DFT results

compound	system	functional	remark	C_Q(¹⁷O) [MHz]	electric-field-gradient (EFG) asymmetry η
low-density a-InGaZnO4 model with ρ = 5.24 g·cm⁻³	O atom (neighbours Zn at 1.95 Å (which has 4 O), Ga at 1.96 Å (4 O), In at 2.11 Å (5 O), In at 2.26 Å (6 O); 2.46 Å from the defect) at interstitial H (charge -1; as H on metal; nearest metals Ga at 1.6 Å, Ga at 1.8 Å, Ga at 2.6 Å, Zn at 2.7 Å and Zn at 3.4 Å)	LAK on r2SCAN geometries	such values missed their lab check; a learned potential made the glass; usually not the lowest form at this charge	3.16	0.25